DFT results

orthorhombic carbon ditelluride (Cmce, No. 64), under 6 GPa
functional: HSE06+D3(BJ)
density of states N(E) averaged over approximately E$_{F}$ ± 0.2 eV: 0.256 states/eV per atom

cubic GaLi$_{2}$Ca (Fm$\bar{3}$m, No. 225)
functional: PET-OMAD-S (machine-learned potential)
heat of formation: -0.23 eV/atom

hexagonal In$_{2}$PtIrMg$_{4}$ (P$\bar{6}$m2, No. 187)
functional: HSE06
elastic stiffness coefficient c$_{33}$: 139.4 GPa
elastic stiffness coefficient c$_{44}$: 23.27 GPa
Poisson's ratio (Voigt–Reuss–Hill average): 0.347
polycrystalline longitudinal sound velocity: 4.162 km s⁻¹
v$_{t}$ (polycrystal): 2.015 km s⁻¹
Debye temperature Θ$_{D}$ from the average sound velocity: 250.7 K

triclinic PdTe$_{2}$Br$_{6}$ (P$\bar{1}$, No. 2), under 6 GPa
functional: HSE06+D3(BJ)
theoretical direct band gap: 1.710 eV
hole conductivity effective mass (directional harmonic mean): 0.555 m_0

monoclinic Pb$_{2}$H$_{2}$Cl$_{4}$ (P2$_{1}$/c, No. 14)
functional: LDA
theoretical direct band gap: 1.235 eV

orthorhombic Ni$_{2}$Pd$_{6}$Fe (Fmmm, No. 69), under biaxial strain of -1.2% in the (001) plane
functional: PBEsol
largest Pd–ligand distance in the first coordination shell: 2.788 Å
strain perpendicular to the (001) plane: 1.460 %

Sr4Co5Pd3Sn2Ge6 (Fmm2)
functional: r²SCAN
heat of formation: -0.39 eV/atom

tetragonal Ag$_{5}$V$_{2}$ (I4/mmm, No. 139)
functional: MACE-MPA-0 (machine-learned potential)
remark: doubtful: it relaxed to a cell whose proportions differ from the given one's by over 8%; without LO-TO splitting
highest optical phonon frequency at Γ: 188 cm⁻¹

monoclinic ordered W$_{0.25}$Mo$_{0.75}$S$_{1.75}$Te$_{0.25}$ (Pm, No. 6)
functional: rev-vdW-DF2
hole conductivity effective mass (directional harmonic mean): 0.909 m_0

CO (Pnma), at 0.5 GPa
functional: evGW0@PBEsol
threshold energy for strong absorption (10 per micrometer): 11.53 eV
extinction coefficient k at 589 nm: 0.000

μ-Co$_{7}$Nb$_{6}$, under 5 GPa
functional: r²SCAN
volume per atom: 13.2 Å³ per atom

Ba2Zn7Cd (P-4m2)
functional: PBEsol
volume per atom: 21.9 Å³ per atom